DFT results

rev-vdW-DF2 predicts that the reaction MoO2Br2* → MoOBr2* + O* on Mo(111) (remark: it probably has a faster way to split) has a Mo-O bond length in the transition state (breaking bond) of 2.72 Å, a transition-state imaginary-mode wavenumber with immobile slab atoms, sign dropped of 145 cm^-1, a Bader charge on the adsorbate in the transition state (net) of -2.24 e and a ZPE(TS) − ZPE(reactant state) of -0.02 eV.